{"compound": "NbTi3O8", "space_group": "Pmm2", "system": "N substituting for O (site 2 of 6), 1 in 16", "method": "PBEsol", "substitution energy [eV]": 3.00}